HSE06 hybrid DFT gives the carbon–gallium complex (CO–GaAl) in sapphire (Al2O3) (charge 0, spin 1, about C1 symmetry, nucleus: Ga with 1 C at 1.90 Å and 5 O at 1.90 to 2.11 Å, part of the defect, 1.9 Å from the atom with the most spin) a quadrupole coupling eQVzz/h of ⁶⁹Ga of -45.4 MHz, a field-gradient asymmetry η of 0.31, a net spin on the atom (in its Voronoi cell) of 0.025 electrons, a net s spin on the atom (in its PAW sphere) of -0.004 electrons, a net p spin on the atom (in its PAW sphere) of 0.004 electrons and a net d spin on the atom (in its PAW sphere) of 0.020 electrons.

optB86b-vdW on r2SCAN geometries gives vacancy-mediated beryllium diffusion in RuAl (Pm-3m) (occupying the Ru lattice site, associated with a missing Ru atom) (remark: the same calculation in r2SCAN missed its lab check; an upper bound) an activation energy of diffusion at a fixed vacancy concentration of 2.03 eV.

r2SCAN with half a core hole predicts that an O atom (of a hydroxyl; neighbours Ga at 1.89 Å (which has 4 O), Zn at 2.17 Å (5 O), In at 2.19 Å (5 O); H at 1.012 Å; 1.01 Å from the defect) at interstitial H (charge +1; as a hydroxyl; nearest metals Ga at 2.5 Å, In at 2.6 Å, In at 2.6 Å, Zn at 2.8 Å and In at 2.9 Å) in amorphous In-Ga-Zn-O (In:Ga:Zn = 2:1:1) (remark: such values missed their lab check; a learned potential made the glass) has a shift of the onset of the O K-edge absorption (relative to the same atom without the defect) of 2.48 eV and a shift of the centroid of the O K-edge absorption (relative to the same atom without the defect) of 1.77 eV.

PBEsol on rescaled r2SCAN geometries gives an extra F atom in amorphous TaC (in one cell, at the highest saddle of the easiest endless path, with nearby atoms Ta 2.13, Ta 2.16, C 2.27, Ta 2.27, C 2.32, Ta 2.34, Ta 2.67 Å away, without zero-point energy) (remark: not checked against measurements; a site's energy may be too low, if the glass itself settled; a most stable site has a host atom moved to another place, and a lower one may have been missed; for H in metallic glasses such barriers are mostly above the measured ones; a learned potential made the glass) an activation energy of diffusion of 3.02 eV.

r2SCAN+rVV10 gives a C atom (bonded to 3 C and Ru; one of 2 alike) of intact adsorbed Ru(EtCp)2 on F/a-HfO2 at 6.7 F atoms nm⁻² (adsorbed at an areal density of 0.84/nm²) (remark: one small patch, and a learned potential made the glass; the surface is metastable, as it has a lower form) a shortest bond length C-C of 1.43 Å, a longest bond length C-C of 1.50 Å, a bond length C-Ru of 2.17 Å and a height above the adsorbate-free surface's top heavy atom of 2.2 Å.

r2SCAN+rVV10 predicts that the reaction Si-H* + WF6 → Si-WF5* + HF (ligand exchange on a hydrogen-ended surface) on H-saturated 4H-SiC(0001) surface, one H per top Si (lateral cell size 0.98 nm²) (remark: on the hexagonally stacked one of this polytype's two terraces; charges from the smooth valence density) has a Bader charge of the reacting Si atom at the transition state of 1.96 e, a Bader charge of the reacting H atom at the transition state of 0.60 e, a Bader charge of the reacting W atom at the transition state of 3.02 e and a Bader charge of the reacting F atom at the transition state of -0.74 e.

ωB97X-D3(BJ) predicts that the gas-phase insertion Pt(MeCp)(CH3)3 + GeH2 → Pt(GeH2CH3)(MeCp)(CH3)2 has an activation entropy at 298 K and 1 bar (from separated reactants, singlet path) of -167.3 J/(mol K) and a zero-point contribution to the activation enthalpy (from separated reactants, singlet path) of 6.7 kJ/mol.

r2SCAN+rVV10//rev-vdW-DF2 predicts that TaF* dissociation to Ta* + F* on Al-terminated Al3Ta(110) at a preadsorbed C density of 9.3 nm⁻² (lateral cell area: 1.4 nm²) (remark: the same calculation in rev-vdW-DF2 missed its lab check on clean surfaces' barriers; the surface itself rearranges; the layer rearranges into a lower form than its reference; the layer has a lower arrangement that the search missed; the barrier may be too high, as the path starts above the reactants' lowest state; the saddle has no imaginary mode on a rigid slab; counts from the reactant's rearranged layer; the top may be too high, as its layer is in a higher form than the reactant's; the search may have missed a lower arrangement of the layer; may include a further rebuilding of the surface; the barrier may be too low, as DFT didn't follow the whole path) has a reverse activation barrier from the separately adsorbed products of 2.90 eV.

rev-vdW-DF2 gives an ordered monolayer of the alkyne C8H6 (R-C≡CH → RCC* + ½ H2, R = phenyl) on clean rhodium (111) surface (4.02 molecules/nm², 2 per cell) (remark: not checked against measurements) a reaction energy per molecule (from the uncoated surface and the gas, negative if favourable) of -2.41 eV, a reaction energy per area (from the uncoated surface and the gas, negative if favourable) of -9.7 eV/nm² and a work function of the uncoated surface of 5.45 eV.

HSE06 ΔSCF on r2SCAN geometries gives an O atom (neighbours In at 2.04 Å (which has 5 O), In at 2.15 Å (6 O), In at 2.31 Å (6 O)) in amorphous In-Ga oxide (In:Ga = 2:1) (defect-free, quenched sample 3) (remark: not checked against measurements; a learned potential made the glass) a core-level O 1s binding-energy shift (relative to its element's mean in the defect-free film) of -0.49 eV.

ωB97M-V//ωB97X-D3(BJ) predicts that the gas-phase abstraction Cu(P(CH3)3)(acac) + H → Cu(CH3C(O)CHC(CH2)O)(P(CH3)3) + H2 (acac: acetylacetonate) (remark: this method missed its lab check on transition metals' reaction enthalpies) has a reaction enthalpy at 298 K of -34.9 kJ/mol, a Gibbs energy of reaction at 100 °C and 1 bar of -42.0 kJ/mol, a Gibbs energy of reaction at 200 °C and 1 bar of -44.3 kJ/mol, a Gibbs energy of reaction at 300 °C and 1 bar of -46.8 kJ/mol and a Gibbs energy of reaction at 400 °C and 1 bar of -49.4 kJ/mol.

r2SCAN+rVV10 gives antipolar Pbca-ZrO2 with 6.25% of the host cations replaced by strontium and 3.12% of the oxygen sites left vacant to compensate (in-plane lattice fixed to the polar phase's (111) plane at 0% biaxial strain, most stable orientation of this phase, one Zr30Sr2O62 special quasirandom structure) (remark: not checked against measurements) an energy relative to the polar Pca21 film of -20.9 meV per formula unit.

HSE06 hybrid DFT predicts that a substitutional sulfur dopant (SC) in cubic diamond (C) (charge -1, spin 1/2, about C2v symmetry, nucleus: C with 4 C at 1.53 to 1.56 Å, 3.07 Å from the atom with the most spin, mean of 4 alike) (remark: probably depends on the cell's size) has a principal ¹³C hyperfine value (smallest in size) of 25.0 MHz, a principal ¹³C hyperfine value (middle in size) of 25.5 MHz, a principal ¹³C hyperfine value (largest in size) of 27.4 MHz and a core-polarization part of the isotropic ¹³C hyperfine coupling of 0.15 MHz.

ωB97M-V//ωB97X-D3(BJ) predicts that RuF5 + SiHCl3 → Ru(SiCl3)F4 + HF (silylation, gas phase) (remark: not checked against measurements; a species has a lower, rearranged form) has a reaction enthalpy at 298 K of -161.3 kJ/mol, a Gibbs energy of reaction at 100 °C and 1 bar of -153.3 kJ/mol, a Gibbs energy of reaction at 200 °C and 1 bar of -150.3 kJ/mol, a Gibbs energy of reaction at 300 °C and 1 bar of -147.2 kJ/mol and a Gibbs energy of reaction at 400 °C and 1 bar of -144.2 kJ/mol.

r2SCAN with HSE06 band edges gives Be on Mg's site in rutile MgF2 (P42/mnm) a highest stable charge of 1 e and a lowest stable charge of 0.00 e.

HSE06 hybrid DFT gives Ba on B's site in BN (F-43m) (remark: this charge state isn't settled) a distance from the Ba atom to its nearest neighbour, N (charge +3) of 2.07 Å, a displacement of the Ba atom from the lattice site (charge +3) of 0.03 Å, a distance from the Ba atom to its nearest neighbour, N (charge +1) of 1.88 Å, a displacement of the Ba atom from the lattice site (charge +1) of 0.36 Å, a distance from the Ba atom to its nearest neighbour, N (charge -1) of 2.08 Å and a displacement of the Ba atom from the lattice site (charge -1) of 0.02 Å.

r2SCAN molecular dynamics predicts that one impact of a neutral 50 eV Ar atom on pristine Mo(110) (normal impact, aim point at in-plane distances of 1.56 and 1.68 Å from two outermost-layer Mo atoms, sample at 0 K, depths referenced to the topmost host atom, negative outward) (remark: one trajectory, not a mean) has a gain in potential energy (at 27.9 fs) of 21.35 eV, a gain in potential energy (at 34.2 fs) of 21.27 eV, a gain in potential energy (at 38.5 fs) of 29.26 eV, a gain in potential energy (at 48.8 fs) of 14.07 eV, a gain in potential energy (at 75.6 fs) of 22.62 eV and a gain in potential energy (at 111.1 fs) of 30.44 eV.

DD-PBE0 on HSE06 geometries predicts that sulfur incorporated on the oxygen sublattice (SO) in rock-salt MgO (charge +1, spin 1/2, about D2h symmetry, nucleus: O with 6 Mg at 2.10 to 2.14 Å, 3.0 Å from the atom with the most spin, mean of 8 alike) has an isotropic ¹⁷O hyperfine coupling a of -1.80 MHz, an axial ¹⁷O hyperfine coupling b (A∥ = a + 2b) of -3.06 MHz, a quadrupole coupling eQVzz/h of ¹⁷O of -0.57 MHz and a net spin on the atom (in its Voronoi cell) of 0.016 electrons.

PBEsol ΔSCF on r2SCAN+rVV10 geometries predicts that an N atom (in a molecule with no bond to the surface; bonded to 3 C; accepting an H bond from O) of intact adsorbed NEt3 on Si(100)(2×1) with 0.5 ML OH and 0.5 ML H paired on each dimer, with OH confined to one side of the row (adsorbed at an areal density of 0.85/nm²) (remark: the surface is metastable, as it has a lower form) has a core-level N 1s binding energy (from the vacuum level of the adsorbate-free surface, calibrated to one measured line) of 404.25 eV.

DD-r2SCAN gives the vacancy–hydrogen complex (V_Si–H_i) in alpha-quartz SiO2 (P3221) (net spin moment: 2 μB for charge +1, 1 μB for charge 0) (remark: one vibration describes it poorly; such barriers missed their lab check, and real ones can be far lower) a classical capture barrier from the configuration-coordinate curves (electron capture at charge +1) of 2.31 eV, a Marcus capture barrier (electron capture at charge +1) of 0.54 eV, a classical capture barrier from the configuration-coordinate curves (hole capture at charge 0) of 0.41 eV and a Marcus capture barrier (hole capture at charge 0) of 0.01 eV.

r2SCAN with semicore states predicts that an O atom (bonded to 3 Ga at 1.86 to 2.00 Å) in amorphous In-Ga-Zn oxide (In:Ga:Zn = 1:3:6) (defect-free, quenched sample 5) (remark: such values missed their lab check; a learned potential made the glass) has a quadrupole coupling C_Q of ¹⁷O of 3.72 MHz.

G0W0@ωB97X-D3(BJ)//ωB97X-D3(BJ) predicts that gaseous Y(OH)3 (name: trihydroxoyttrium) (remark: not checked against measurements) has a binding energy of occupied level 7 (counted from the highest, with levels of like energy grouped) of 32.7 eV.

HSE06 hybrid DFT predicts that the silver–vacancy complex (AgZn–VZn) in B4 ZnO (charge 0, spin 1/2, about Cs symmetry, nucleus: Zn with 4 O at 1.94 to 2.01 Å, 2.01 Å from the atom with the most spin) has a quadrupole coupling eQVzz/h of ⁶⁷Zn of 18.2 MHz, a field-gradient asymmetry η of 0.65, a net spin on the atom (in its Voronoi cell) of 0.003 electrons, a net s spin on the atom (in its PAW sphere) of -0.004 electrons, a net p spin on the atom (in its PAW sphere) of -0.006 electrons and a net d spin on the atom (in its PAW sphere) of 0.014 electrons.

r2SCAN ΔSCF on r2SCAN+rVV10 geometries gives a C atom (bonded to 2 N, and to Ti of the surface) of intact adsorbed 1,3-dimethylimidazol-2-ylidene on hydroxylated anatase TiO2(001), with 4.7 terminal OH per nm² (coverage 0.78 per nm²) (remark: not checked against measurements; the real surface's full reconstruction is left out; at best metastable, as a reacted form is lower) a core-level C 1s binding-energy shift (relative to C bonded to 2 N in gaseous IMe) of 0.98 eV, an initial-state part of the C 1s shift (relative to C bonded to 2 N in gaseous IMe) of 2.49 eV and a final-state (screening) part of the C 1s shift (relative to C bonded to 2 N in gaseous IMe) of -1.51 eV.